crystal; symmetry; theory; result
AuCsSeTeZn; C2/m; HSE06; "mean separation ⟨d⟩ between selenium and its 3 closest neighbors 2.482 Å; mean separation ⟨d⟩ between tellurium and its 3 closest neighbors 2.671 Å"
Bi2ClInSeTe3; Cm; PBEsol; "mean separation ⟨d⟩ between selenium and its 3 closest neighbors 2.817 Å; mean separation ⟨d⟩ between tellurium and its 3 closest neighbors 2.987 Å"
S5Sc4Se; Pm; r2SCAN; "mean separation ⟨d⟩ between selenium and its 3 closest neighbors 2.740 Å; mean separation ⟨d⟩ between sulfur and its 3 closest neighbors 2.542 Å"
Al2MgS2Se2; P2; r2SCAN; "mean separation ⟨d⟩ between selenium and its 3 closest neighbors 2.458 Å; mean separation ⟨d⟩ between sulfur and its 3 closest neighbors 2.334 Å"
Se8Sn3Zr; P2/m; rVV10; mean separation ⟨d⟩ between selenium and its 3 closest neighbors 2.778 Å
S2Sb6SeZn3; Cm; r2SCAN+D3(BJ); "mean separation ⟨d⟩ between selenium and its 3 closest neighbors 2.446 Å; mean separation ⟨d⟩ between sulfur and its 3 closest neighbors 2.313 Å"
Nb2S4SeTe3W2; Pm; r2SCAN+rVV10; "mean separation ⟨d⟩ between selenium and its 3 closest neighbors 2.593 Å; mean separation ⟨d⟩ between tellurium and its 3 closest neighbors 2.746 Å"
HfSeTe; C2/m; r2SCAN+D3(BJ); "mean separation ⟨d⟩ between selenium and its 3 closest neighbors 2.660 Å; mean separation ⟨d⟩ between tellurium and its 3 closest neighbors 2.890 Å"
Hf2TiSe6; C2/m; r2SCAN+D3(BJ); mean separation ⟨d⟩ between selenium and its 3 closest neighbors 2.629 Å
K3Lu3S4Se2; C2/m; HSE06; "mean separation ⟨d⟩ between selenium and its 3 closest neighbors 2.838 Å; mean separation ⟨d⟩ between sulfur and its 3 closest neighbors 2.717 Å"
Hf2ZrS2TeSe3; Cm; r2SCAN+D3(BJ); "mean separation ⟨d⟩ between selenium and its 3 closest neighbors 2.682 Å; mean separation ⟨d⟩ between tellurium and its 3 closest neighbors 2.884 Å"
Sn2Pt2S6TeSe; Cm; r2SCAN+D3(BJ); "mean separation ⟨d⟩ between selenium and its 3 closest neighbors 2.556 Å; mean separation ⟨d⟩ between tellurium and its 3 closest neighbors 2.701 Å"
Hf2PtSSe3Te2; Cm; r2SCAN+D3(BJ); "mean separation ⟨d⟩ between selenium and its 3 closest neighbors 2.630 Å; mean separation ⟨d⟩ between sulfur and its 3 closest neighbors 2.454 Å"
Hg2SSe3Te2; Cm; HSE06+D3; "mean separation ⟨d⟩ between selenium and its 3 closest neighbors 2.693 Å; mean separation ⟨d⟩ between sulfur and its 3 closest neighbors 2.598 Å"
V4Se3S5; Cm; r2SCAN+D3(BJ); "mean separation ⟨d⟩ between selenium and its 3 closest neighbors 2.494 Å; mean separation ⟨d⟩ between sulfur and its 3 closest neighbors 2.352 Å"
AcAlLi2SSeTe2; Cm; r2SCAN; "mean separation ⟨d⟩ between selenium and its 3 closest neighbors 2.669 Å; mean separation ⟨d⟩ between tellurium and its 3 closest neighbors 2.701 Å"